* tetragonal Fe$_2$ZnSi (space group P4/mmm, tetragonal): TPSS density of states within about 0.2 eV of the Fermi level 0.852 states/eV per atom, mean Fermi velocity 2.867 10⁵ m/s, spin polarisation near the Fermi level -70.32 %, largest spin moment on one atom 0.773 μB
* orthorhombic Al$_4$NP$_2$Sb (space group Amm2, orthorhombic), [010], [001] shear strain component = +3%: LAK density of states within about 0.2 eV of the Fermi level 0.112 states/eV per atom
* monoclinic Pt$_3$Ni$_3$Ge$_4$ (space group Cm, monoclinic), P = 2.5 GPa: DFT-PBEsol density of states within about 0.2 eV of the Fermi level 0.418 states/eV per atom
* rhombohedral V$_4$W (space group R-3m, rhombohedral), P = 4.5 GPa: WC density of states within about 0.2 eV of the Fermi level 1.403 states/eV per atom
* Sc2AsSb (space group R-3m), -0.75% biaxial strain in the (10-10) plane: SCAN density of states within about 0.2 eV of the Fermi level 0.159 states/eV per atom, mean Fermi velocity 6.792 10⁵ m/s
* Pt3TeS3Se2 (space group P3m1): DFT (LDA) density of states within about 0.2 eV of the Fermi level 0.236 states/eV per atom
* monoclinic Sc$_5$SiSeS$_3$ (space group Cm, monoclinic), (010) biaxial strain, ε$_∥$ = -3.6%, ε$_⊥$ = 0: DFT-HSE06 density of states within about 0.2 eV of the Fermi level 0.316 states/eV per atom, energy relative to the unstrained cell 42.77 meV/atom, mean in-plane stress, positive in tension -11.38 GPa
* orthorhombic Zn$_2$Al (space group Immm, orthorhombic): DFT-HSE06 density of states within about 0.2 eV of the Fermi level 0.263 states/eV per atom
* 1T'-tantalum(IV) telluride (space group C2/m, monoclinic), biaxial ε$_∥$ = -1.5%, (100) plane: rev-vdW-DF2 density of states within about 0.2 eV of the Fermi level 0.365 states/eV per atom, energy relative to the unstrained cell 2.875 meV/atom, mean in-plane stress, positive in tension -1.210 GPa
* tetragonal GdCoPb$_5$ (space group P4/mmm, tetragonal), biaxial ε$_∥$ = +1%, (001) plane: HISS density of states within about 0.2 eV of the Fermi level 0.403 states/eV per atom, spin polarisation near the Fermi level 3.38 %, largest spin moment on one atom 7.198 μB
* tetragonal CaRhCoP$_2$ (space group I-4m2, tetragonal): r²SCAN-L density of states within about 0.2 eV of the Fermi level 0.494 states/eV per atom, spin polarisation near the Fermi level 28.77 %, largest spin moment on one atom 0.866 μB
* orthorhombic CaZn (space group Pnma, orthorhombic): AM05 density of states within about 0.2 eV of the Fermi level 0.768 states/eV per atom
* trigonal Ta$_5$Nb (space group P-3m1, trigonal): DFT-PBEsol (remark: doubtful) density of states within about 0.2 eV of the Fermi level 1.270 states/eV per atom
* trigonal BaZn$_2$Bi$_2$ (space group P-3m1, trigonal): DFT-PBEsol density of states within about 0.2 eV of the Fermi level 0.088 states/eV per atom, elastic constant C11 71.51 GPa, elastic constant C12 23.97 GPa, elastic constant C13 27.03 GPa, elastic constant C33 61.50 GPa, elastic constant C44 -10.07 GPa
* hexagonal Zr$_2$S (space group P6$_3$/mmc, hexagonal): r²SCAN+SOC density of states within about 0.2 eV of the Fermi level 0.389 states/eV per atom
* trigonal Fe$_3$Co$_4$Sn$_2$ (space group P-3m1, trigonal): DFT-PBEsol density of states within about 0.2 eV of the Fermi level 0.830 states/eV per atom, spin polarisation near the Fermi level -52.05 %, largest spin moment on one atom 2.892 μB